* hexagonal La2O3 (space group P-3m1), -1.5% strain applied along the [11-20] axis: DFT-PBEsol static dielectric constant 26.2 [expt.: unstrained La2O3 (P-3m1): static permittivity 30 (approximate value)]
* BaMgS2O8 (space group R-3), +1.2% biaxial strain in the (10-10) plane: DFT-r2SCAN static dielectric constant 7.8
* Cs3K2AuSb2 (space group R-3m): DFT-r2SCAN static dielectric constant 12.0
* alpha-TeO2, (110) biaxial strain, ε = -3%: r2SCAN+D3(BJ) static dielectric constant 24.3 [expt.: unstrained TeO2 (P41212): static permittivity 23.4 (single crystal, 298 K)]
* Ga5P4Sb (space group I-4): DFT-PBEsol static dielectric constant 14.1
* La3YSe6 (space group P3m1): DFT-PBEsol static dielectric constant 20.6
* K2SeS (space group P63mc): DFT-r2SCAN static dielectric constant 6.3
* Ca2CN2F2 (space group P-3m1): DFT-PBEsol static dielectric constant 7.6
* Na4Ca4As3P (space group P-43m): DFT-r2SCAN static dielectric constant 9.4
* Cd2Zn3S5 (space group I-4m2): DFT-r2SCAN static dielectric constant 8.9
* Ga2O3 (space group Ia-3): r2SCAN+D3(BJ) static dielectric constant 12.1 [expt.: Ga2O3 (C2/m): static permittivity 10.2]
* RbCaH2F (space group P4/mmm): N12 static dielectric constant 12.5
* SrGe4O9 (space group C2): DFT-PBEsol static dielectric constant 12.0
* HgMoO4 (space group C2/c), (100) in-plane biaxial strain of +2.4%, no out-of-plane cell relaxation: DFT-PBEsol static dielectric constant 12.7
* RbMgAsBrCl5 (space group P1): DFT-PBEsol static dielectric constant 9.8
* SrBa3S4 (space group R-3m), using the SrPb3S4 cell parameters: DFT-PBEsol static dielectric constant 12.0
* Al2Se5 (space group I4/m): PBEsol+D3(BJ)-ATM static dielectric constant 20.2
* CsPd2H (space group Fd-3m): DFT-PBEsol (remark: doubtful) static dielectric constant 13.7
* CaHgSe2 (space group R-3m): DFT-PBEsol (remark: doubtful) static dielectric constant 30.0
* Sc3CuO6 (space group P-1), +3% biaxial strain in the (010) plane, other dimensions held: DFT-PBEsol (remark: doubtful) static dielectric constant 23.7
* K2CdTe2 (space group Ibam): DFT-PBEsol static dielectric constant 9.5
* Mg6TiO8 (space group Fm-3m): r2SCAN+D3(BJ) static dielectric constant 11.5
* CsRbLa2O4 (space group P-6m2): DFT-PBEsol static dielectric constant 19.4
* Sr4AsBiO (space group I4mm), using the Sr4SbBiO cell parameters: DFT-PBEsol (remark: doubtful) static dielectric constant 25.1
* LiCu3TiTe4 (space group P-43m), (111) biaxial strain, ε = +4.5%: DFT-r2SCAN static dielectric constant 10.0
* LiCu2VSe2S2 (space group P2): DFT (LDA) (remark: doubtful) static dielectric constant 7.2
* TaNO (space group C2/m): DFT-PBEsol static dielectric constant 36.1
* CsNaHgS2 (space group I-4m2): LDA+U (remark: doubtful) static dielectric constant 13.7
* LaBiO3 (space group R-3), under 2 GPa: DFT-r2SCAN static dielectric constant 27.1
* InGa2AlAs3P (space group Cm): DFT-r2SCAN (remark: doubtful) static dielectric constant 12.6
* ScGa4AlP6 (space group P3m1): DFT-r2SCAN static dielectric constant 11.7
* MgZnS2 (space group Cm): DFT-PBEsol static dielectric constant 7.8